DFT results

## Ta5Pd (Cmmm)
DFT-PBEsol results
density of states within about 0.2 eV of the Fermi energy: 0.859 states/eV per atom

## Mg4NiCu (P4/mcc), Li substituting for Mg, 6.25% Li
r2SCAN+rVV10 results
density of states within about 0.4 eV of the Fermi energy: 0.390 states/eV per atom

## Nb5GaSn2 (C2/c), V_Nb^{0} (15-fold site), 32 atoms per supercell
DFT (r2SCAN) results
density of states within about 0.4 eV of the Fermi energy: 0.606 states/eV per atom

## (100) ZrNbNiSi2 surface (C2/m), 8.7 Å thin film
DFT (r2SCAN) results
specific surface energy: 2.6 J m⁻²

## rhombohedral Sb (R-3m), Zr substituting for Sb, 1 in 54
N12 results
density of states within about 0.4 eV of the Fermi energy: 0.295 states/eV per atom

## Ni2AuIn4 (R-3m)
DFT-PBEsol results
density of states within about 0.2 eV of the Fermi energy: 0.471 states/eV per atom
G_Hill: 28.63 GPa
polycrystalline Young's modulus (Hill): 78.09 GPa
c11: 118.7 GPa
c12: 82.20 GPa
c13: 79.71 GPa

## Li3Hg2In3S8 (P-4)
DFT-PBEsol results
Debye temperature from elastic constants: 217.0 K

## Tl2SnTe5 (Fmmm)
DFT (r2SCAN) results
unit-cell edge length a: 12.01 Å
lattice parameter b: 12.11 Å
c-axis lattice parameter: 15.29 Å

## ScPd6Sb (P4/mmm), V_Sc^{0}, 32-atom host supercell, chemical potentials taken from the elemental phases
N12 results
remark: doubtful: it includes the strain energy of another functional's geometry
energy of formation: 4.3 eV

## SnGe3SeTe3 (Pm), Cu_Sn, 1 in every 4 substituted
DFT (r2SCAN) results
unit-cell edge length a: 7.196 Å
lattice parameter b: 4.135 Å
c-axis lattice parameter: 7.944 Å
average distance from the dopant site to its 6 nearest neighbors: 3.051 Å
change in average atomic volume: -1.300 %

## (100) MoRu2Ni surface (Imm2), 6.8 Å thin film
hybrid DFT (HSE06) results
density of states within about 0.2 eV of the Fermi energy: 0.862 states/eV per atom

## (010) KO3I surface (P21/m), 12.7 Å thin film
DFT-PBEsol results
EA: 2.7 eV

## HfZr2N (Cmc21), V_Hf^{0}, 32 atoms per supercell
N12 results
density of states within about 0.4 eV of the Fermi energy: 0.782 states/eV per atom

## Ba2Ge2As3P (C2)
DFT (r2SCAN) results
ΔHf: -0.7 eV/atom

## BaSbSe2F (P21/c), sheet, 1 layer
r2SCAN+D3(BJ) results
E_vac − E_VBM: 5.8 eV

## ScHfCuGa (F-43m)
DFT (r2SCAN) results
DOS spin polarization near EF: -10.92 %
largest single-site spin moment (m_max): 0.296 Bohr magnetons